{"formula": "single Co adatom on Cu(100) with 0.25 ML Cr substituted into the top layer", "xc": "transition-state theory on r2SCAN+rVV10 with PBEsol's prefactor", "remark": "not checked against measurements; the added element's arrangement is assumed; the prefactor is assumed, and may be tenfold off", "rate per path of exchange with a surface atom (25 °C) [s⁻¹]": 0.0021, "rate per path of exchange with a surface atom (100 °C) [s⁻¹]": 2.5, "rate per path of exchange with a surface atom (250 °C) [s⁻¹]": 7700, "rate per path of exchange with a surface atom (400 °C) [s⁻¹]": 660000}